DFT results

| formula | system | functional | remark | log10 of the permeability in mol/(m s Pa) (dilute gas, 200 °C, median over 5 cells) | log10 of the permeability in mol/(m s Pa) (dilute gas, 400 °C, median over 5 cells) | log10 of the permeability in mol/(m s Pa) (dilute gas, 900 °C, median over 5 cells) |
|---|---|---|---|---|---|---|
| a-SiO2 | one H2O molecule | transition-state theory on rev-vdW-DF2 on r²SCAN+rVV10 geometries | the same calculation in r2SCAN+rVV10 missed its lab check on average over such films; a learned potential made the glass; uncertain by an order of magnitude or more; a real film may be far more permeable; in some cells what the saddle joins is unconfirmed, or the barrier is only a lower bound for its path, or the gas only turns or shifts at the saddle, or one of the path's saddles is unconfirmed, so the barrier may be too low, or the top is approximate, as no saddle converged, or a lower path may be missing | -18.6 | -17.5 | -16.3 |